DFT results

crystal, space group, functional, electric field gradient (EFG) Vzz at lanthanum nuclei [×10²¹ V/m²], asymmetry parameter η of the La EFG tensor, modulus of the lanthanum nuclear quadrupole coupling e²Qq/h [MHz], highest ν_NQR(La) [MHz], electric field gradient (EFG) Vzz at palladium nuclei [×10²¹ V/m²], asymmetry parameter η of the Pd EFG tensor
LaPd2Al, Pnma, r2SCAN, 4.23, 0.14, 21.1, 4.51, -8.93, 0.83